DFT results

[TASK on r2SCAN geometries] Ge_Zn-doped Zn2SnO4 (P4122) at 12.5% site fraction, 3.1×10²¹ Ge/cm³, charge-neutral periodic doping, site bonded to 4 oxygen atoms, cell fixed to the undoped r2SCAN lattice, dopant site symmetry 2, no spin-orbit interaction (remark: not checked against measurements; another form is close in energy, and other methods may prefer it): calculated mean energy of the Ge s level in the gap (above the valence band edge) = 2.16 eV, calculated bottom of the Ge s level in the gap (above the valence band edge) = 1.39 eV, calculated top of the Ge s level in the gap (above the valence band edge) = 2.64 eV, filling of the Ge s level in the gap = 100 %, share on Ge of the Ge s level in the gap = 32 %